First-principles data

formula	symmetry	theory	remark	result
Sc2Co3Ga	R-3m	r²SCAN	-	shear modulus 60.6 GPa; Young's modulus 156 GPa; Poisson ratio 0.29; density 6.39 g/cm³; hydrostatic bulk modulus 123 GPa; universal anisotropy index 0.41
C16H28N6O18P4Zn2	P-1	r²SCAN+rVV10	-	volume 9.2 Å³/atom
Fr2YbF4	I4/mmm, no. 139	r²SCAN	-	electrons per atom (filled shells, Yb 5d) 0.8; band centre from the Fermi level (filled shells, Yb 5d) -8.76 eV; electrons per atom (filled shells, Yb 4f) 13.8; band centre from the Fermi level (filled shells, Yb 4f) -0.30 eV; electrons per atom (filled shells, F 2p) 5.7; band centre from the Fermi level (filled shells, F 2p) -7.60 eV
Sc2Ni	C2/m, no. 12	r²SCAN	-	states at the Fermi level 0.73 per eV per atom
La4AsPSe2	P2/m	r²SCAN+rVV10	-	interband ε2 (0.5 eV) 5.9; interband ε2 (0.75 eV) 2.5; interband ε2 (1 eV) 1.0; interband ε2 (1.25 eV) 0.51; interband ε2 (1.5 eV) 0.36; interband ε2 (2 eV) 0.89
Ba2RuN2	I4/mmm	r²SCAN	-	nearest neighbours (Ru–N) 1.81 Å; nearest neighbours (Ba–N) 2.92 Å
CaLaPd8B2	P6/mmm, no. 191	r²SCAN	metallic, and in good metals electrons carry most of the heat	bulk over shear modulus 2.50; longitudinal sound speed 4.91 km/s; transverse sound speed 2.51 km/s; mean sound speed 2.81 km/s; Debye temperature 331 K; minimum lattice thermal conductivity 0.86 W/(m K)
Tl2PmDyS4	P2/m, no. 10	HSE06	4f levels left out	calculated band gap 2.12 eV